* MoCl4 [P-31m]: r2SCAN+U+rVV10 calculated density 3.14 g/cc, signed distance to the hull of all other phases (positive above) 5 meV atom⁻¹ [expt.: MoCl4 (phase not stated): density 3.192 g/cm³]
* CoB [Pnma]: DFT (PBE) calculated density 7.13 g/cc, E_coh 5.73 eV/atom, Fermi-level density of states 0.78 per eV per atom [expt.: density 7.32 g/cm³ (orthorhombic)]
* W2Ir3B5 [Immm], no spin: r2SCAN meta-GGA calculated density 15.95 g/cc, E_coh 6.72 eV/atom, Fermi-level density of states 0.53 per eV per atom
* KFeSiO4 [I-4]: r2SCAN+U calculated density 2.70 g/cc
* Fe2PtGa [P4/mmm]: r2SCAN meta-GGA calculated density 11.65 g/cc, E_coh 4.78 eV/atom, Fermi-level density of states 0.55 per eV per atom
* FeSi-type CrGe: DFT (PBE) calculated density 7.54 g/cc, signed distance to the hull of all other phases (positive above) 93 meV atom⁻¹, E_coh 3.91 eV/atom, Fermi-level density of states 0.81 per eV per atom
* SrTi2OF5 [I4mm]: r2SCAN meta-GGA calculated density 4.11 g/cc, E_coh 5.59 eV/atom, Fermi-level density of states 0.333 per eV per atom
* Pb2TiVO6 [I4mm]: r2SCAN+U calculated density 7.50 g/cc, signed distance to the hull of all other phases (positive above) 2 meV atom⁻¹
* K2Fe4O7 [P-31m]: r2SCAN+U+rVV10 calculated density 4.30 g/cc, signed distance to the hull of all other phases (positive above) -17 meV atom⁻¹
* CsNa2BO3 [Pmmn]: DFT (PBE) calculated density 2.68 g/cc, signed distance to the hull of all other phases (positive above) 113 meV atom⁻¹, E_coh 4.46 eV/atom
* LiMnRuBr6 [P-31c]: r2SCAN+U+rVV10 calculated density 4.94 g/cc, signed distance to the hull of all other phases (positive above) 75 meV atom⁻¹
* marcasite-type OsTe2: r2SCAN meta-GGA calculated density 10.61 g/cc, signed distance to the hull of all other phases (positive above) -146 meV atom⁻¹, E_coh 4.37 eV/atom